Calculated properties

crystal; case; functional; remark; binding energy of occupied level 20 (counted from the highest, with levels of like energy grouped) [eV]; binding energy of occupied level 21 (counted from the highest, with levels of like energy grouped) [eV]
gaseous ZnEt(OiPr); name: ethyl(isopropoxo)zinc; G0W0@ωB97X-D3(BJ)//ωB97X-D3(BJ); not checked against measurements; 24.2; 29.5